GaScY$_{2}$N$_{4}$ (R3m), cadmium dopant on a gallium site, substituted fraction x = 1/4 by r²SCAN+rVV10+SOC (remark: doubtful: it includes the strain energy of another functional's geometry) => energy of substitution 2.2 eV
MoSiC2 (P3m1), P substituting for C (next to 4 Mo), 1 in 16 by PET-OMat-S (machine-learned potential) => energy of substitution -0.2 eV
chalcopyrite CdGeP2 (I-42d), Tl substituting for Cd, 1 in 8 by PBE+D3 (remark: doubtful: it includes the strain energy of another functional's geometry) => energy of substitution 1.3 eV
iridium oxide (P4$_{2}$/mnm), phosphorus dopant on an oxygen site, substituted fraction x = 1/16 by rVV10 (remark: doubtful: it includes the strain energy of another functional's geometry) => energy of substitution 2.3 eV
YSc3AlN5 (R3m), O substituting for N (site 1 of 5), 1 in 15 by r²SCAN+D3(BJ) (remark: doubtful) => energy of substitution -3.1 eV
TiMo3Se3Te5 (P3m1), Bi substituting for Se (site 3 of 3), 1 in 9 by DFT (LDA) (remark: doubtful: it includes the strain energy of another functional's geometry) => energy of substitution 1.8 eV
Al$_{2}$GaP$_{3}$ (P3m1), zinc dopant on a gallium site, substituted fraction x = 1/4 by PET-MAD-S 1.6+D3(BJ) (machine-learned potential) => energy of substitution 0.8 eV
Ta2NbIr (Fm-3m), W substituting for Nb, 1 in 8 by PET-MAD-S 1.6 (machine-learned potential) => energy of substitution 0.1 eV